{"compound": "KAg2VO4(100) surface", "space_group": "I-42m, No. 121", "system": "thickness t = 11.6 Å", "method": "r2SCAN", "ionisation energy [eV]": 5.4}
{"compound": "TlCu3Se2", "system": "film with its surfaces parallel to the (100) planes, ~14 Å thick, outermost Se replaced by S", "method": "r2SCAN", "ionisation energy [eV]": 4.0}